| compound | symmetry | method | remark | result |
|---|---|---|---|---|
| La2Au4InAl3 | P-4m2 | DFT (r2SCAN) | metallic, and in good metals electrons carry most of the heat | K/μ 2.78; longitudinal wave velocity 3.89 km s⁻¹; shear-wave speed c$_s$ 1.92 km s⁻¹; average acoustic velocity 2.15 km s⁻¹; θ$_D$ 230 K; minimum lattice thermal conductivity 0.55 W m-1 K-1 |
| AuCa$_2$Ge$_4$Ni$_3$ | P$\bar{4}$m2, #115 | DFT (r2SCAN) | - | compression modulus 104 GPa |
| AlAsBa$_2$Bi | P2$_1$/m, #11 | r²SCAN+rVV10 | - | lightness in the CIE L*a*b* color space 62; colour parameter a* 0.00; color parameter b* -7; CIELAB chroma C* 7 |
| Cl$_4$F$_2$K$_2$Os | I4/mmm, #139 | r²SCAN+rVV10 | - | electron mass m* in the basal (ab) plane 30 m_e; effective electron mass in the c direction 34 m_e |
| CaO$_6$V$_2$ | C2/m, #12 | DFT (r2SCAN) | - | average Bader volume of Ca 11.8 Å^3; average Bader volume of V 6.6 Å^3; average Bader volume of O 14.3 Å^3 |
| GdK$_3$O$_6$Sb$_2$ | P$\bar{3}$m1, #164 | r²SCAN shifted to the HSE06 gap | - | ordinary index n$_o$ at 589 nm (E ⊥ c) 1.95; n (E ∥ c, λ = 589 nm) 1.85 |
| pyroxene-type BiGaO$_3$ | - | DFT (r2SCAN) | - | principal EFG component V$_{zz}$ at the Bi site -45.2 ×10²¹ V/m²; Bi-site field-gradient asymmetry parameter 0.10; modulus of the bismuth nuclear quadrupole coupling e²Qq/h 461 MHz; highest NQR transition frequency for Bi 76.8 MHz; principal EFG component V$_{zz}$ at the Ga site -3.87 ×10²¹ V/m²; Ga-site field-gradient asymmetry parameter 0.40 |
| MgNa$_2$NpSe$_4$ | P2/m, #10 | hybrid DFT (HSE06) | - | computed energy band gap 2.04 eV |
| Mg$_4$NiPt$_{15}$ | P4/mmm, #123 | DFT (r2SCAN) | - | E$_f$ -0.52 eV atom⁻¹ |
| Ag$_3$YZn$_8$ | P3m1, #156 | DFT (r2SCAN) | - | computed energy band gap 0.00 eV |
| B$_5$InIr$_6$ | C2/m, #12 | DFT (r2SCAN) | - | unscreened Drude plasma frequency ħω_p 3.20 eV; unscreened plasma energy (minimum over polarisation directions) 3.09 eV; lowest-energy plasmon 23.78 eV; total solar absorptance of an opaque surface 47 %; visible light transmittance of a 10 nm film 23 %; width of the hyperbolic region 0.00 eV |
| Cl$_7$Ge$_2$Rb$_2$Tl | C2/m, #12 | r²SCAN+rVV10 | - | convex hull distance ΔE$_{hull}$ 58 meV atom⁻¹; cohesive energy of the solid 3.23 eV atom⁻¹; crystal density 3.56 g/cm³; ΔH$_f$ (incl. SOC) -1.431 eV atom⁻¹ |